First-principles data

Hg5PbS3Se3 in P3m1, No. 156 by HSE06 (remark: doubtful: it includes the strain energy of another functional's geometry) => formation energy -0.26 eV/atom